Simulation summary

When vacancy-mediated Ir diffusion in cubic niobium(IV) carbide (NbC) (Fm-3m) (on C's site, paired with a vacancy of C) is calculated with RPBE on r2SCAN geometries (remark: the same calculation in r2SCAN missed its lab check; the ideal crystal is unstable in this method), the activation energy of diffusion at a fixed vacancy concentration is 2.44 eV. When vacancy-mediated Sn diffusion in orthorhombic dimolybdenum carbide (Mo2C) (Pbcn) (on Mo's site, paired with a vacancy of Mo, axes a < c < b) is calculated with PBEsol on r2SCAN geometries (remark: the same calculation in r2SCAN missed its lab check), the activation energy of diffusion at a fixed vacancy concentration is 2.50 eV. We ran RPBE on r2SCAN geometries on vacancy-mediated K diffusion in cubic nickel disilicide (NiSi2) (Fm-3m) (on Si's site, paired with a vacancy of Si) (remark: the same calculation in r2SCAN missed its lab check) and found that its activation energy of diffusion at a fixed vacancy concentration is 0.33 eV. When vacancy-mediated Cu diffusion in cubic ruthenium monosilicide (RuSi) (Pm-3m) (on Ru's site, paired with a vacancy of Ru) is calculated with RPBE on r2SCAN geometries (remark: the same calculation in r2SCAN missed its lab check; an upper bound), the activation energy of diffusion at a fixed vacancy concentration is 3.16 eV. We ran PBEsol on r2SCAN geometries on vacancy-mediated K diffusion in tetragonal Al3Ru2 (I4/mmm) (on Ru's site, paired with a vacancy of Ru) (remark: the same calculation in r2SCAN missed its lab check; may not be converged with the cell's size) and found that its activation energy of diffusion at a fixed vacancy concentration is 2.28 eV. When vacancy-mediated Os diffusion in hexagonal tantalum mononitride (TaN) (P-6m2) (on Ta's site, paired with a vacancy of Ta) is calculated with optB86b-vdW on r2SCAN geometries (remark: the same calculation in r2SCAN missed its lab check), the activation energy of diffusion at a fixed vacancy concentration is 2.58 eV. When vacancy-mediated Mg diffusion in hexagonal vanadium mononitride (VN) (P-6m2) (on V's site, paired with a vacancy of V) is calculated with RPBE on r2SCAN geometries (remark: the same calculation in r2SCAN missed its lab check; a structure wasn't relaxed in its final electronic state), the activation energy of diffusion at a fixed vacancy concentration is 1.88 eV. We ran optB86b-vdW on r2SCAN geometries on vacancy-mediated Ru diffusion in cubic AlIr (Pm-3m) (on Ir's site, paired with a vacancy of Ir) (remark: the same calculation in r2SCAN missed its lab check; an upper bound) and found that its activation energy of diffusion at a fixed vacancy concentration is 4.98 eV. When vacancy-mediated Pd diffusion in cubic AlOs (Pm-3m) (on Al's site, paired with a vacancy of Al) is calculated with PBEsol on r2SCAN geometries (remark: the same calculation in r2SCAN missed its lab check; a lower, disordered structure isn't counted; an upper bound), the activation energy of diffusion at a fixed vacancy concentration is 3.67 eV. When vacancy-mediated Rh diffusion in cubic RuTi (Pm-3m) (starting from Rh on Ti's site and a vacancy of Ti, whose lowest pair has Rh moved to Ru's site) is calculated with RPBE on r2SCAN geometries (remark: the same calculation in r2SCAN missed its lab check; an upper bound), the activation energy of diffusion at a fixed vacancy concentration is 2.36 eV. When Li migration by the vacancy mechanism in ScAl (Pm-3m) (on Al's site, paired with a vacancy of Al) is calculated with optB86b-vdW on r2SCAN geometries (remark: the same calculation in r2SCAN missed its lab check; the whole cell distorts, so it may depend on the cell's size; an upper bound), the activation energy of diffusion at a fixed vacancy concentration is 2.71 eV. We ran RPBE on r2SCAN geometries on vacancy-mediated Y diffusion in tetragonal tungsten disilicide (WSi2) (I4/mmm) (on W's site, paired with a vacancy of W) (remark: the same calculation in r2SCAN missed its lab check; may not be converged with the cell's size; an upper bound) and found that its activation energy of diffusion at a fixed vacancy concentration is 5.49 eV.